Computed values

amorphous Si3N4 with surface densities of 4.3 NH2 and 4.3 NH per nm², (cyclopentadienyl)tris(dimethylamido)hafnium adsorbed on a full inhibitor layer of acetylacetone (enol) (bound by Hacac + NH2* → C5H7O2* + NH3; 3.4 per nm²), simulation cell cross-section 1.16 nm² | transition-state theory on optB88-vdW//r²SCAN+rVV10 (remark: not checked against measurements; one patch of a glass that a learned potential made; the slab has a lower form; with estimated vibrations) | base-10 logarithm of the rate constant for desorption of the intact molecule in s⁻¹ at 150 °C: 11.1
interstitial H in the Mo(110) subsurface, weakest-bound H at 10.7 atoms/nm² (6/cell), most stable site at 2.15–4.3 Å depth, others still adsorbed | rev-vdW-DF2 (remark: this method missed its lab check on pure metals) | ΔE relative to on-surface H: 1.24 eV
a 4-atom Mg cluster on monolayer WSe2, lowest form found, unreacted with the surface | HSE06+D3(BJ)//r²SCAN+rVV10 (remark: the same calculation in r2SCAN+rVV10 missed its lab check; the program warned about an electronic state) | cluster binding energy per atom vs. separated adatoms on the surface (positive = bound): 0.35 eV
Si(111), with one H on each top Si atom, etch step (*Si)Ge(OH)3 + HF(g) → *SiH + GeF(OH)3(g) (HF breaking the last Ge-Si back bond), 1.15 nm² cell | rev-vdW-DF2//r²SCAN+rVV10 (remark: r2SCAN+rVV10 missed its lab check on barriers) | activation energy Ea with respect to the adsorbed reactant state: 1.94 eV | E(TS) − E(separated reactants): 1.36 eV | transition-state energy relative to the adsorbed products: 1.52 eV
amorphous InGaZnO4 (cooled at 3 K/ps) | TASK (remark: a learned potential made the glass; not checked against measurements) | average electron effective mass: 0.290 mₑ
Ru(0001) (clean surface), Cl atom (in Cl2Si; bonded to Si, and to Ru of the surface) of reacted Si2Cl6 (split into ClSi (on Ru), 3 × Cl (on Ru) and Cl2Si (on Ru)), 0.99 nm⁻² coverage | PBEsol ΔSCF on r²SCAN+rVV10 geometries (remark: not checked against measurements; other products may be lower) | Cl 2p3/2 CLS vs. Si-bonded Cl in gas-phase Si2Cl6 (WF of the adsorbate-free surface added): -2.17 eV
thermal-mode ALD of MoSi2, step 1 MoBr4, step 2 SiH3CH3, on the Si-terminated tetragonal MoSi2(112) growth surface, doses: 10 Pa for 2 s then 100 Pa for 10 s, with 5 s purges | a mean-field microkinetic model on rev-vdW-DF2 (worse than guessing on published processes) (remark: this model missed its lab check; growth from the precursor alone may be false; some by-products' volatility is assumed; saturation is unsure, as dense layers rebuild the surface; no growth of MoSi2, with solid C favoured; that may be false, as this functional puts deposition too far uphill; not yet steady) | net growth per cycle (GPC) of Mo at 200 °C: 0.019 atoms/nm² | net growth per cycle (GPC) of Si at 200 °C: 0.00 atoms/nm²
gas-phase dissociation NHBr2⁻ (in loosely held pieces) → NBr2⁻ (as loosely held pieces) + H | ωB97M-V//ωB97X-D3(BJ) (remark: not checked against measurements) | dissociation energy (T = 0 K): 3.48 eV
a-HfO2 and a-SiO2 between two TiN(001) electrodes (+1.7 O/nm²), Si atom (bonded to 4 O at 1.63 to 1.67 Å; 2.3 Å from the defect's centre; 3.5 Å into the amorphous SiO2 from the electrode's outer plane) at interstitial H (2.3 Å into the amorphous SiO2 from the electrode's outer plane) in a stack | LAK ΔSCF on r²SCAN geometries (remark: atoms' shifts narrowly missed their lab check; one small model of the interface; the oxide's binding energies are probably too high) | Fermi-level-referenced Si 2p binding energy (calibrated with one measured line): 104.40 eV
3C-silicon carbide (No. 216), Na interstitial (Na_i), defect charge +1, concentration 1e20 cm⁻³, carrier-phonon scattering not included | r²SCAN + T-matrix and Boltzmann transport (remark: this method missed its lab check on dopants that give free carriers; the defect's scattering is probably a little low; may not be converged in the phonon mesh) | relative reduction in κph (300 K): 45 % | 1/κ_defective − 1/κ_pristine at room temperature: 1.6 m K/kW
single F-for-O substitution in an amorphous oxide with cation composition In:Ga:Zn = 3:1:2, q = +1, fluoride, d(F–Ga) = 2.02 Å, d(F–In) = 2.21 Å, 2.59 Å | r2SCAN meta-GGA (remark: a learned potential made the glass) | ω_max of the defect (harmonic, host fixed): 360 cm-1 | QTAIM charge of that F atom: -0.80 e
T-phase (P42/nmc) HfO2 (112) film with 8 layers of metal ions and vacuum on both sides, NH3 adsorbed on both surfaces at 1 per 36 Å² each, indexed to lattice parameters 3.6, 3.6 and 5.2 Å | r²SCAN+rVV10 (remark: not checked against measurements; it may have no barrier to the lower form; only metastable) | σ_surf along the 5.04 Å cell vector (tension-positive convention): -2.16 N/m | τ⊥ (surface stress normal to the 5.04 Å cell edge, tension positive): 3.13 N/m | absolute shear surface stress along the 5.04 Å lattice vector: 0.62 N/m
one Ni atom on free-standing monolayer 1H-MoS2 with one S vacancy in the top face, under 2% biaxial tensile strain, at its adsorption site for approach from above, sheet supercell of 80 atoms | HSE06+rVV10 on r²SCAN+rVV10 geometries | E_HOMO − E_vac (atom side): -6.16 eV | energy of the lowest unoccupied state referenced to the atom-side vacuum level: -4.65 eV
Al2SiO5 glass, reaction Si-O + H2O → Si-OH + H-O of one molecule with one Si-O bond, attack on Si bonded to 4 O, cleaving one typical 1.6 Å bond to O that bridges 2 Si at 137° | r²SCAN+rVV10 (remark: a learned potential made the glass; the attacked bond doesn't fully break) | computed supercell band gap at Γ in the product state: 4.46 eV
a-Al2O3 with an OH site density of 7.2 sites/nm², tricarbonyl(cycloheptatriene)molybdenum adsorbed on a full inhibitor layer of bis(dimethylamino)dimethylsilane (bound by SiMe2(NMe2)2 + H* → SiC4H12N* + C2H7N; 1.8 per nm²), simulation cell cross-section 1.11 nm² | rev-vdW-DF2//r²SCAN+rVV10 (remark: not checked against measurements; one patch of a glass that a learned potential made; the slab has a lower form) | molecular adsorption energy (negative if bound): -0.60 eV
dissociative electron attachment to gas-phase MoBr yielding Br⁻ and Mo | ωB97M-V//ωB97X-D3(BJ) (remark: not checked against measurements) | minimum energy thermochemically required for the reaction at 0 K: -0.02 eV